The reaction O-H* + SiMe3(NMe2) → O-SiMe3* + HNMe2 (SiMe3(NMe2) = (dimethylamino)trimethylsilane) on amorphous SiO$_2$ after drying, with exposed, strained Si and a free OH coverage of 1.4 per nm² (surface cell area 1.45 nm², p = 10 Pa) was studied in transition-state theory on r2SCAN+rVV10 (remark: this method missed its lab check on sticking probabilities; one patch of a glass that a learned potential made; the slab has a lower form; with estimated vibrations), where its log10 of the prefactor of the reaction from the adsorbed state in s⁻¹ (250 °C) equals 14.8 and its log10 of the rate constant of the reaction from the adsorbed state in s⁻¹ (250 °C) equals 0.8.